Simulation summary

crystal & symmetry & case & method & remark & total energy with respect to the Cm-ordered phase [meV per atom] \\
\hline
AlGaAs2 & Pmc21 & - & RPBE+D3 & doubtful: it includes the strain energy of another functional's geometry & 0.618 \\
Zr8C3N5 & C2/m & C2/m order with 29% unlike pairs & WC & doubtful: it includes the strain energy of another functional's geometry & 9.731 \\
Ge2BiSbTe5 & P1 & P1 order with 56% unlike pairs & PBEsol & - & -3.053 \\
CdTaVO6 & P-1 & P-1 order with 67% unlike pairs & r2SCAN & doubtful: it includes the strain energy of another functional's geometry & -8.236 \\
ordered Al$_{0.25}$Ga$_{0.75}$As$_{0.5}$Sb$_{0.5}$ & P1, no. 1 & P1 ordered phase, 46% dissimilar pairs & revPBE & doubtful: it includes the strain energy of another functional's geometry & -6.320 \\
AlGaInSb$_3$ & P1, no. 1 & P1 ordered phase, 62% dissimilar pairs & r2SCAN & doubtful: it includes the strain energy of another functional's geometry & 0.263 \\
ordered Sc$_{0.5}$In$_{0.5}$N & I4$_1$/amd, no. 141 & - & PET-MAD-S 1.6+D3(BJ) (machine-learned potential) & - & 1.834 \\
GeSiN$_2$O & P1, no. 1 & P1 ordered phase, 52% dissimilar pairs & PBE & - & -1.643 \\
MoCrN$_2$ & P-3m1, no. 164 & P-3m1 ordered phase, 62% dissimilar pairs & MACE-MPA-0 (machine-learned potential) & doubtful: the cells may differ in a second way, such as a distortion that only some of them made, so their differences needn't come from the stated change & -21.99 \\
Al$_2$GaSb$_3$ & Cc, no. 9 & - & PET-OMAD-S (machine-learned potential) & - & 0.341 \\
ordered Sc$_{0.5}$Al$_{0.5}$N & C2/m, no. 12 & - & r2SCAN & - & -17.26 \\
Cd2SSe & P3m1 & - & MACE-MPA-0 (machine-learned potential) & - & 3.573 \\
SnGe$_2$Te$_3$ & P1, no. 1 & P1 ordered phase, 50% dissimilar pairs & PBEsol & - & -2.639 \\
ordered Ta$_{0.5}$Nb$_{0.5}$C & C2/m, no. 12 & R-3m ordered phase & revPBE & doubtful: it includes the strain energy of another functional's geometry & 0.079 \\
Hg2SSe & Pmc21 & - & PET-OMat-S (machine-learned potential) & - & -2.070 \\
Zn$_3$Mg$_4$O$_7$ & C2/m, no. 12 & C2/m ordered phase, 48% dissimilar pairs & MACE-MPA-0 (machine-learned potential) & - & -0.508 \\
SnGeSi6 & P1 & P1 order with 56% unlike pairs & PBEsol & doubtful: it includes the strain energy of another functional's geometry & 1.390 \\
Ti$_2$CN & Cmmm, no. 65 & - & GFN1-xTB (tight binding) & - & 3.854 \\
Ge$_2$Sb$_2$Te$_5$ & P-1, no. 2 & P-1 ordered phase, 50% dissimilar pairs & PBE & doubtful: it includes the strain energy of another functional's geometry & -3.793 \\